## monoclinic hafnia (space group P2$_1$/c, #14), $\mathrm{Mg_{Hf}}$-$\mathrm{V_{O}}$ associate, charge -1, spin 1/2, on the O site with 3 Hf at a mean 2.08 Å, about C1 symmetry, nucleus: Hf with 6 O at 2.04 to 2.23 Å, 3.39 Å from the atom with the most spin
DD-PBE0 on HSE06 geometries results
Voronoi spin population of the atom: 0.243 electrons

## tetragonal SrTiO3 (space group I4/mcm), Cu on Ti's site, charge -2, spin 1/2, about C1 symmetry, nucleus: Cu with 6 O at 1.98 to 2.11 Å, part of the defect and with the most spin
r2SCAN on HSE06 geometries results
remark: some of the distortion may be the host's own
Voronoi spin population of the atom: 0.708 electrons

## 4H-silicon carbide, $\mathrm{F_{C}}$-$\mathrm{V_{Si}}$ associate, 4H polytype, charge 0, spin 1/2, on the hexagonal site of C and the quasi-cubic site of Si, about C1 symmetry, nucleus: Si with 4 C at 1.83 to 1.90 Å, 1.83 Å from the atom with the most spin, the highest in isotropic coupling's size of 3 such
PBEsol on HSE06 geometries results
Voronoi spin population of the atom: 0.011 electrons

## β-Si3N4 (space group P63/m), B on Si's site next to C on N's site, charge +1, spin 1/2, on the N site with 3 Si at a mean 1.73 Å, about C1 symmetry, nucleus: Si with 4 N at 1.71 to 1.91 Å, 2.81 Å from the atom with the most spin
HSE06 results
Voronoi spin population of the atom: 0.021 electrons
spin-up minus spin-down s occupation in the atom's PAW sphere: 0.006 electrons
spin-up minus spin-down p occupation in the atom's PAW sphere: 0.010 electrons
d-projected spin magnetization within the atom's PAW sphere: 0.001 electrons

## low quartz (silicon dioxide), $\mathrm{P_{Si}}$-$\mathrm{P_{Si}}$ associate, charge +1, spin 1/2, about C1 symmetry, nucleus: P with 4 O at 1.50 to 1.55 Å, part of the defect, 3.19 Å from the atom with the most spin
r2SCAN on HSE06 geometries results
remark: this charge is never the stable one
Voronoi spin population of the atom: 0.013 electrons

## wurtzite aluminum nitride (space group P6$_3$mc, #186), $\mathrm{V_{Al}}$-$\mathrm{H_{i}}$ associate, charge -1, spin 1/2, about Cs symmetry, nucleus: N with 4 Al at 1.89 to 1.90 Å, 2.88 Å from the atom with the most spin
r2SCAN on HSE06 geometries results
Voronoi spin population of the atom: 0.039 electrons

## monoclinic zirconium dioxide (space group P2$_1$/c, #14), $\mathrm{H_{i}}$-$\mathrm{H_{i}}$ associate, charge +1, spin 1/2, about C1 symmetry, nucleus: Zr with 7 O at 2.13 to 2.25 Å and 1 H at 2.39 Å, with the most spin
r2SCAN on HSE06 geometries results
remark: this charge is never the stable one
Voronoi spin population of the atom: 0.306 electrons

## diamond cubic silicon, $\mathrm{V_{Si}}$-$\mathrm{V_{Si}}$ associate, charge +1, spin 1/2, about C2h symmetry, nucleus: Si with 4 Si at 2.35 to 2.38 Å, 3.81 Å from the atom with the most spin, mean of 4 alike
PBEsol on HSE06 geometries results
remark: the ground state is unsure; not the lowest state that a search found
Voronoi spin population of the atom: 0.015 electrons